At the r²SCAN+U level, Ca3MnO4 in C2/m, No. 12 shows a Mn 3d PDOS per atom integrated over occupied states of 5.2, a Mn 3d-band center vs. VBM (occupied states) of -2.52 eV, an O 2p PDOS per atom integrated over occupied states of 5.4 and an O 2p-band center vs. VBM (occupied states) of -2.33 eV.